- orthorhombic HfNi in Pnma: r²SCAN, from the Fermi surface mean plasma energy ħω_p 3.31 eV
- tetragonal HfZr4Ge3 in I4/mcm: r²SCAN, from the Fermi surface mean plasma energy ħω_p 2.41 eV